Simulation summary

[r²SCAN, from the optical spectrum] CsAu2Zn (R-3m): plasma energy of the free electrons = 4.71 eV
[r²SCAN, from the optical spectrum] Hg9O (R-3m), wavelength: 633, thickness: 10: plasma energy of the free electrons = 5.00 eV
[r²SCAN+rVV10, from the optical spectrum] RbAu2 (P6/mmm): plasma energy of the free electrons = 4.32 eV
[r²SCAN+D4, from the optical spectrum] ZrCl2F (Cmcm): plasma energy of the free electrons = 2.52 eV
[PBEsol, from the optical spectrum] Hf2Zr2CN3 (R-3m), wavelength: 800, thickness: 10: plasma energy of the free electrons = 7.33 eV
[r²SCAN, from the optical spectrum] Li2Pt3Al6 (Immm): plasma energy of the free electrons = 6.82 eV
[r²SCAN+rVV10, from the optical spectrum] Na8PdBi7Sb2 (Pm), wavelength: 633, thickness: 10: plasma energy of the free electrons = 6.14 eV
[r²SCAN, from the optical spectrum] half-Heusler MgNiSb: plasma energy of the free electrons = 5.88 eV
[r²SCAN, from the optical spectrum] AcBiSe (I4/mmm): plasma energy of the free electrons = 4.33 eV
[r²SCAN+rVV10, from the optical spectrum] KCu2S2 (I4/mmm): plasma energy of the free electrons = 2.60 eV
[r²SCAN, from the optical spectrum] CaZnGa (P-6m2): plasma energy of the free electrons = 5.60 eV
[r²SCAN+rVV10, from the optical spectrum] BaNiP (P6_3/mmc): plasma energy of the free electrons = 4.11 eV
[r²SCAN+rVV10, from the optical spectrum] ZrHCl (R-3m): plasma energy of the free electrons = 3.39 eV
[PBE, from the optical spectrum] Li2MgSn2 (I4/mmm), wavelength: 300, thickness: 10: plasma energy of the free electrons = 6.80 eV
[r²SCAN+rVV10, from the optical spectrum] Nb6PdPt (Pm-3): plasma energy of the free electrons = 2.86 eV
[r²SCAN, from the optical spectrum] CaY2S3 (P-3m1): plasma energy of the free electrons = 3.50 eV
[r²SCAN+rVV10, from the optical spectrum] Li2BC (P-6m2): plasma energy of the free electrons = 4.70 eV
[r²SCAN+rVV10, from the optical spectrum] Pd2Te4Se3 (P3m1): plasma energy of the free electrons = 3.05 eV
[PBEsol, from the optical spectrum] CaHf2S4 (P2/m), wavelength: 633, thickness: 10: plasma energy of the free electrons = 4.27 eV
[PBEsol, from the optical spectrum] ordered Ba0.5Ca0.5Ge2 (P6/mmm), wavelength: 800, thickness: 10: plasma energy of the free electrons = 4.84 eV
[PBEsol, from the optical spectrum] MgCuGe (P4/nmm), wavelength: 300, thickness: 10: plasma energy of the free electrons = 6.03 eV
[r²SCAN, from the optical spectrum] Ba2HgSbO6 (R-3): plasma energy of the free electrons = 2.62 eV
[r²SCAN+rVV10, from the optical spectrum] KCu2Se2 (I4/mmm): plasma energy of the free electrons = 2.68 eV
[r²SCAN, from the optical spectrum] Pt5Ga3 (Cmmm): plasma energy of the free electrons = 4.86 eV
[r²SCAN, from the optical spectrum] SrRhSi (Pnma): plasma energy of the free electrons = 2.90 eV
[r²SCAN, from the optical spectrum] L12 NaPb3: plasma energy of the free electrons = 7.21 eV
[PBE, from the optical spectrum] MgPt4Al4 (I4/mmm), wavelength: 633, thickness: 10: plasma energy of the free electrons = 5.97 eV
[r²SCAN, from the optical spectrum] CaPdSn2 (Cmcm): plasma energy of the free electrons = 4.77 eV
[r²SCAN+rVV10, from the optical spectrum] BaPtSb2 (Cmcm): plasma energy of the free electrons = 3.85 eV
[PBEsol, from the optical spectrum] AgCu2S2 (P-42_1m), wavelength: 633, thickness: 200: plasma energy of the free electrons = 2.02 eV
[r²SCAN, from the optical spectrum] KNa2Zn2Sb4 (P4/nmm): plasma energy of the free electrons = 5.06 eV
[r²SCAN, from the optical spectrum] CaPd2Si2 (I4/mmm): plasma energy of the free electrons = 5.31 eV